When a Li-on-Si substitution (Li_Si) in 3C-silicon carbide (uncharged, 3 unpaired e⁻) is calculated with HSE06 (partly with r2SCAN force constants) + T-matrix and Boltzmann transport (remark: the same calculation in r2SCAN missed its lab check; leaves out scattering by the defect's spin or reorientation; may not be converged in the phonon mesh; the change in the bonds probably reaches beyond the atoms calculated; from a small supercell, whose images affect the defect strongly), the κL at room temperature with 1 × 10¹⁷ defects/cm³ is 540 W/(m K), the κ_lat(300 K) at a defect concentration of 1×10¹⁸ cm⁻³ is 526 W/(m K), the lattice thermal conductivity at room temperature for a defect concentration of 1 × 10¹⁹ cm⁻³ is 436 W/(m K) and the phononic thermal conductivity at room temperature with 1 × 10²⁰ defects per cubic centimeter is 234 W/(m K).